DFT results

TiSiAs (P4/nmm), spin-orbit: if heavy; r²SCAN; r2SCAN resistivity of a square wire of width 8 nm at room temperature, including any spin-orbit correction: 31.8 μΩ·cm
CoOs2As6 (P-1), gap: HSE06, wavelength: 248, thickness: 500; r²SCAN; theoretical Kane parameter Ep for the transition across the lowest direct bandgap: 0.20 eV
InPb (I41md); r²SCAN; bandwidth of hyperbolic dispersion: 0.00 eV; chroma: 2; lightness L*: 93; a* (+ red, − green): -1; b* value: -1; smallest principal plasma frequency ħω_p: 6.15 eV
LaPrB2O6 (P21/m); HSE06 (remark: 4f levels left out); theoretical Eg (direct): 6.42 eV
(001)-oriented In2Au2Pd5 surface (Cmcm); r²SCAN; E_surf: 1.3 J/m^2
TiBO3 (C2/c); r²SCAN+U; heat of formation: -3.0 eV atom⁻¹
NbMgLi5P4 (P-42m); HSE06; heat of formation: -0.7 eV atom⁻¹
Ag2Ni3(TeO6)(TeO3) (P1); r²SCAN+U; heat of formation: -1.0 eV atom⁻¹
(111)-oriented V2Nb surface (Fd-3m); r²SCAN+rVV10; E_surf: 3.0 J/m^2
GaCu (P-6m2); r²SCAN+rVV10; mean atomic volume: 13 Å^3/atom
(11-24)-oriented AgSrAs surface (P63/mmc); r²SCAN+rVV10; E_surf: 0.9 J/m^2
Si4P4SeS (Cm); TASK; theoretical min. direct gap minus Eg (TASK mGGA): 0.00 eV